Computed values

[HSE] substitutional F at the O site in a-InGaZnO with In:Ga:Zn = 1:3:6, O site, d(O–Ga) = 1.87, 1.95 Å and d(O–Zn) = 1.99, 2.33 Å in the pristine structure (remark: a learned potential made the glass; not checked against measurements; one site in one model): Fermi level, counted upwards from the conduction band minimum, at which the ion takes two electrons and parts into a neutral O vacancy and a distant ion (charge +1) = 0.39 eV
[r2SCAN on r2SCAN+rVV10 geometries] OSG network (SiCOH) of composition Si22C22O33H66 with as many CH3 groups as silicon atoms, reaction Si-CH3 + CH3OH → Si-OCH3 + CH4 of one molecule with one Si-CH3 bond, a single 1.85 Å bond, picked for its low TS energy, between the attacked Si (bound to 2 O, 2 C) and the leaving C (bound to 3 H, 1 Si, angles to the bond 111°, 111°, 112°) (remark: the same calculation in r2SCAN+rVV10 missed its lab check on reaction energies; the glass is a bond-switching model): overall reaction energy from the separated molecule and glass to the reacted glass and gaseous by-product (negative if exothermic) = -1.23 eV
[r2SCAN+rVV10] 6-cation-layer (100) free-standing slab of GaN in the body-centred tetragonal (P42/mnm) phase, indexed using lattice parameters 5.5, 5.5 and 3.2 Å, 2×1 simulation cell, 4 H2O per 35 Å² added to each of the two surfaces (remark: not checked against measurements; sensitive to the arrangement of H): magnitude of the vacuum potential step across the slab = 0.00 eV, ionization energy shift with respect to the bare film (referenced to the bulk band edge, average of both faces) = -1.52 eV
[r2SCAN+rVV10] α-PdCl2 (110) surface, reaction Pd* + 2 Cl* + 2 THF(g) → Pd vacancy + PdCl2(THF)2(g) at a top Pd atom (originally bonded to 4 Cl), 1.55 nm² surface cell (remark: not checked against measurements): energy change of the overall reaction per etched atom = 2.65 eV
[r2SCAN+rVV10] polar orthorhombic (Pca21) ZrO2 with Tm on 6.25% of the cation sites and compensating vacancies on 1.56% of the O sites, stress-free, one quasi-random Zr30Tm2O63 cell, uniform polarization reversal with oxygen crossing the cation planes, through Pbcm: mean anion travel with respect to the cation sublattice = 0.717 angstrom, average dynamical charge per anion along the switching path = -2.01 e
[r²SCAN] a-In-Sn-Zn-O (In:Sn:Zn = 4:1:1) containing an H_i defect, total charge -1, r(H–Sn) = 1.73 Å, r(H–Zn) = 1.73 Å, r(H···O) = 2.26 Å to the nearest O (remark: a learned potential made the glass; this method's wavenumbers just missed their lab check): highest-frequency H vibrational mode (harmonic) = 1919 cm⁻¹, Bader net charge on hydrogen = -0.38 e
[r2SCAN + Landauer transport] Sn_Al substitution at the Σ3 (111)[1-10] STGB in CsCl-type RuAl, solute coverage 6.49 atoms/nm² (remark: this method missed its lab check on pure metals' clean boundaries; may not be converged): RA_doped − RA_clean = -0.51 fΩ m², specific resistance = 0.990 fΩ m², mean electron reflection probability = 57.8 %, ballistic Landauer conductance per unit area = 0.5845 ×10¹⁵ S/m²
[PBEsol on HSE06 geometries] zinc-blende GaAs (F-43m), Ti on the Ga site, 0 charge state, electron spin 1/2, approximately tetragonal (D2d) center (remark: a mean over unlike nuclei or directions; another electronic state than HSE06's): total net spin on arsenic atoms = 0.03 electrons, total net spin on gallium atoms = 0.09 electrons, total net spin on titanium atoms = 0.89 electrons
[r2SCAN with half a core hole] amorphous indium-zinc oxide (2:1 In:Zn), O atom (neighbours Zn at 1.95 Å (which has 4 O), In at 2.10 Å (5 O), In at 2.16 Å (6 O), In at 2.28 Å (6 O)), quenched, defect-free, sample ID 3, 1 eV broadening applied, energy calibrant: measured ZnO peak (remark: such values missed their lab check; a learned potential made the glass): O K-edge absorption onset at a cross section of 0.25 Mb = 531.50 eV, E_centroid (O K-edge XAS, 528–548 eV) = 538.52 eV, O K-edge XANES peak energy (peak 1 of 2) = 533.9 eV, energy of the 2nd of 2 peaks in the O K-edge XANES = 536.6 eV
[HSE06 on r2SCAN geometries] a-InGaZnO4 at a low density of 5.24 g/cm³, metal atom (of those within 4 Å) whose 1s level changes most at an O vacancy (charge +2) (remark: such values missed their lab check; a learned potential made the glass; some sites include a lasting rearrangement of the glass): mean absolute ⁷¹Ga quadrupolar coupling constant C_Q over 8 sites where that atom is Ga = 33.4 MHz, smallest absolute ⁷¹Ga NQCC (C_Q) across 8 sites where that atom is Ga = 6.9 MHz, maximum absolute ⁷¹Ga quadrupolar coupling constant C_Q among 8 sites where that atom is Ga = 64.6 MHz, 1σ variability of the ⁷¹Ga QCC magnitude (C_Q) among 8 Ga sites = 20.7 MHz
[r2SCAN+rVV10] borophosphosilicate glass with three B and two P to 14 Si (modelled as Si28B6P4O75), reaction Si-O + H2S → Si-SH + H-O of one molecule with one Si-O bond, mean over 3 typical bonds (remark: this method missed its lab check on reaction energies; the glass is a bond-switching model): E(product) − E(empty glass) − E(free molecule) = 1.37 eV
[r2SCAN+rVV10] a shorted capacitor of polar (Pca21) HfO2 (111) between Pd(111) electrodes, 6 cation planes thick, fcc Pd strained to fit the film, abrupt single-domain model, polarization counted from cubic fluorite, at the interface that the polarization points away from (remark: not checked against measurements): interlayer spacing between the last cation layer of the film and the first electrode layer = 2.97 angstrom, rumpling of the electrode's first atomic plane = 0.16 angstrom, net charge of the nearer electrode half by Bader partitioning, normalised to interface area = 0.65 e/nm², average net charge on the film's outermost oxygen atoms from Bader analysis = -1.23 e, maximum height of the film's O atoms above its outermost cation plane = 1.08 angstrom
[ωB97M-V//r2SCAN+rVV10] HfF4 (100), ligand transfer F* + HI → I* + HF, which hands I to a top Hf atom (originally bonded to 6 F), 1.52 nm² surface cell (remark: not checked against measurements): E_ads of the reactant prior to reaction (more negative = stronger binding) = -0.66 eV, net reaction energy including product desorption, relative to the separated reactants = 0.38 eV, energy of reaction from the isolated reactants to the adsorbed products, without desorption = -0.11 eV, desorption energy of the product molecule = 0.49 eV
[r2SCAN ΔSCF on r2SCAN+rVV10 geometries] pristine Co(0001), Al atom (in C2H6Al; bonded to 2 C, and to 3 Co of the surface) of the adsorbed product of the step AlHMe2 → AlMe2* + H*, areal coverage of 1.19 per square nanometer (remark: its lab check passed, but had no case like this; its calibration, in a metal, may not carry over; the product may have lower forms): Al 2p3/2 core-level binding energy relative to EF (calibrated against one experimental peak) = 72.31 eV
[optB86b-vdW on r2SCAN geometries] RuTi intermetallic (Pm-3m), K diffusing by the vacancy mechanism, substituting for Ti, as a complex with a vacant Ti site (remark: the same calculation in r2SCAN missed its lab check; may not be converged with the cell's size; an upper bound): Ea for diffusion at constant cv = 2.62 eV
[r2SCAN molecular dynamics] reconstructed amorphous Al2O3 with F, one impact of a neutral 25 eV Ar atom, normal incidence at 0 K, aimed 0.1 Å off the highest Al, the path missing an F 1.3 Å above the top by 0.84 Å and a top-level Al by 0.10 Å, z measured downward from the host's highest atom, negative above it (remark: one trajectory, not a mean; a learned potential made the glass): E_kin of the projectile at 1.2 fs = 25.02 eV, E_kin of the projectile at 7.1 fs = 24.87 eV, E_kin of the projectile at 13 fs = 23.35 eV, E_kin of the projectile at 20.4 fs = 14.85 eV, E_kin of the projectile at 29.5 fs = 9.28 eV, E_kin of the projectile at 41.2 fs = 3.07 eV
[rev-vdW-DF2] reaction Ni(Cp)* + H* → Ni* + CpH* on Al-terminated Ni2Al3(10-11) (remark: the saddle is only one stage's, and another may be higher; DFT didn't follow the whole path): Ni-C separation at the saddle point for the dissociating bond = 2.93 angstrom, r(C···H) of the newly forming bond in the transition structure = 1.14 angstrom, ν_imag of the transition state (magnitude, slab frozen) = 86 cm⁻¹, Q_ads^TS (Bader, net) = -3.41 e, change in forward activation energy on including zero-point energy = 0.02 eV
[RPBE on r2SCAN geometries] niobium silicide (NbSi2) (P6222), Sn at an interstitial site (remark: not checked against measurements; it pushes an atom of Si off its site): solution energy of Sn relative to bulk Sn = 4.47 eV
[rev-vdW-DF2//r2SCAN+rVV10] clean InN(0001)-(2×2) surface with In adatoms, neutral P atom on N's site, 1.30 nm² surface cell (remark: r2SCAN+rVV10 missed its lab check; its electronic state is in doubt): ΔE_seg from layer 6 to layer 2, negative when the atom prefers layer 2 = -0.66 eV
[r2SCAN+rVV10] clean, fully strained Si0.75Ge0.25(001)-2×1, lattice-matched in plane to Si (strain −1.0%), reaction N (adatom) + Si (top layer) → N (top layer) + Si (adatom) (an adatom's exchange into the top layer), 2.36 nm² surface cell (remark: not checked against measurements; one random arrangement of the alloy): reaction energy (negative = exothermic) = 0.78 eV, ΔEr (product at best site found) = 0.52 eV
[DD-PBE0 on HSE06 geometries] wurtzite AlN (P63mc), Ti-O pair (Ti_Al–O_N), charge 0, spin 1, about Cs symmetry, nucleus: Al with 4 N at 1.84 to 1.91 Å, 3.15 Å from the atom with the most spin, mean of 2 alike: ∫(ρ↑ − ρ↓) dV over the atom's Voronoi cell = 0.006 electrons
[HSE06 on r2SCAN geometries] amorphous In-Zn oxide (In:Zn = 5:1), O atom (bonded to 3 In and 1 Zn; 3.93 Å from the defect) at interstitial H (charge -1; as a hydroxyl; nearest metals Zn at 2.4 Å, In at 2.6 Å, In at 2.6 Å, In at 2.7 Å and In at 2.9 Å) (remark: such values missed their lab check; a learned potential made the glass; metals trap two of the electrons, and in HSE06 such forms are almost never as stable as charge +1; includes a lasting rearrangement of the glass): ¹⁷O quadrupole coupling constant (C_Q) = -2.22 MHz
[r2SCAN-D4/SMD//B3LYP-D4] reaction SiH(SiH3)2-SiH3 + HF2⁻ (Si-Si cleavage, aqueous, Si cluster model), plus 6 explicit H2O, etchant conc. 1 M, proceeding associatively (remark: this method missed its lab check; no saddle was found, so a constrained structure stands in for it): G_rel of the second TS (Si–Si bond rupture, 25 °C, zero at the isolated reactants) = 136.6 kJ/mol
[r2SCAN on HSE06 geometries] rock-salt MgO, Sc-F pair (Sc_Mg–F_O), charge +1, spin 1/2, about C2v symmetry, nucleus: O with 6 Mg at 2.08 to 2.15 Å, 3.63 Å from the atom with the most spin, mean of 4 alike (remark: in a test radical the isotropic part was over 25% off the all-electron value): isotropic ¹⁷O HFCC = -1.92 MHz, anisotropic part b of the ¹⁷O hyperfine interaction (A∥ = a_iso + 2b) = -0.37 MHz